DFT (PBEsol) gives ordered ZnS0.2Se0.4Te0.4 [#8] a lowest optical-branch frequency at the BZ center (negative for an imaginary mode) of 48.44 1/cm. PET-MAD-S 1.6 (machine-learned potential) gives Ta7V6 [R-3m] a lowest optical-branch frequency at the BZ center (negative for an imaginary mode) of 71.10 1/cm. PET-OMat-S (machine-learned potential) gives intermetallic Ti6Ni7 [#166] a lowest optical-branch frequency at the BZ center (negative for an imaginary mode) of 88.85 1/cm. SevenNet-l3i5 (machine-learned potential) predicts that intermetallic VPd [#62] has a lowest optical-branch frequency at the BZ center (negative for an imaginary mode) of 29.34 1/cm. SevenNet-0 (machine-learned potential) predicts that intermetallic Ru3Ir2NiAl2 [#123] has a lowest optical-branch frequency at the BZ center (negative for an imaginary mode) of 52.42 1/cm. DFT (PBEsol) predicts that intermetallic Pt3Cu4Al [#160] has a lowest optical-branch frequency at the BZ center (negative for an imaginary mode) of 31.78 1/cm. DFT (PBEsol) gives the strontium silver vanadium telluride SrAgVTe3 [#11] a lowest optical-branch frequency at the BZ center (negative for an imaginary mode) of 40.10 1/cm. PET-OMat-S (machine-learned potential) gives Au3In3Sn [R-3] a lowest optical-branch frequency at the BZ center (negative for an imaginary mode) of 25.77 1/cm. PET-MAD-S 1.6 (machine-learned potential) gives intermetallic Ti3MoIr2 [#65] a lowest optical-branch frequency at the BZ center (negative for an imaginary mode) of 104.3 1/cm. DFT (PBEsol) predicts that intermetallic RuCoNi2 [#166] has a lowest optical-branch frequency at the BZ center (negative for an imaginary mode) of 109.6 1/cm. DFT (PBEsol) predicts that ordered Mg0.5Zn0.5S0.75Te0.25 [#8] has a lowest optical-branch frequency at the BZ center (negative for an imaginary mode) of 45.10 1/cm. MACE-MPA-0 (machine-learned potential) gives ordered Hf0.5Ti0.5Si0.5Ge0.5 [#11] a lowest optical-branch frequency at the BZ center (negative for an imaginary mode) of 102.7 1/cm.